Calculated properties

(110)-oriented AcSCl surface (F-43m), 12.3 Å thick
functional: HSE06
ionisation energy: 5.57 eV

Ga4SiGeSe2 (I-4)
functional: r2SCAN
average volume per atom: 23.4 Å³ per atom

Al2Ga5As7 (Imm2)
functional: GW (G0W0 from PBEsol)
computed widest DOS gap near the Fermi level EF: 1.671 eV
computed E_LUMO − E_HOMO: 1.671 eV

LaNiO6I (P312), (11-20) surface, 10.4 Å film
functional: SOGGA
computed Eg: 0.34 eV

L21 Co2FeGe, Al replacing Co, 1/16 substitution
functional: r2SCAN
D(E) averaged from about 0.4 eV below to about 0.4 eV above EF: 0.398 states/eV per atom
spin polarization ratio near the Fermi energy: -29.17 %
total magnetic moment per cell: 47.77 Bohr magnetons
maximum spin magnetic moment on a single atom: 3.191 Bohr magnetons

FeCo3Ni8 (P-31m)
functional: WC
net magnetic moment μ: 1.06 Bohr magnetons per atom

Sb2Se2Te (R3m), Br replacing Se (6-fold site), 1/14 substitution
functional: HSE06+D3(BJ)
computed widest DOS gap near the Fermi level EF: 0.600 eV
computed E_LUMO − E_HOMO: 0.000 eV

Ge2SnCl4F4 (C2/m)
functional: rSCAN
remark: doubtful: it includes the strain energy of another functional's geometry
formation energy per atom: -1.69 eV/atom

Ca3NSb (P63/mmc), Sn replacing Sb, 1/6 substitution
functional: HSE06
computed widest DOS gap near the Fermi level EF: 0.950 eV
computed E_LUMO − E_HOMO: 0.000 eV

(11-20)-oriented Al2ZnBa surface (R-3m), 6.5 Å thick
functional: PBEsol
surface energy: 0.71 J m⁻²

Pb5Sn3S4Se4 (Pmm2)
functional: LDA
computed E_LUMO − E_HOMO: 0.137 eV

paramontroseite VO2
functional: r2SCAN
D(E) averaged from about 0.4 eV below to about 0.4 eV above EF: 0.414 states/eV per atom
spin polarization ratio near the Fermi energy: 99.93 %
maximum spin magnetic moment on a single atom: 0.920 Bohr magnetons